Calculated properties

At the r2SCAN+rVV10 level, monoclinic ZnSbO$_2$Br in P2$_1$/m, #11 shows a hole DOS mass m$_{dh}$ of 1.6 mₑ, an effective valence band density of states (300 K) of 5.2e+19 cm⁻³ and an energy offset between the first and second valence bands of 0.65 eV.
According to r2SCAN+rVV10, monoclinic SiAs$_2$ in C2/m, #12 has a hole DOS mass m$_{dh}$ of 0.76 mₑ, an effective valence band density of states (300 K) of 1.7e+19 cm⁻³ and an energy offset between the first and second valence bands of 0.72 eV.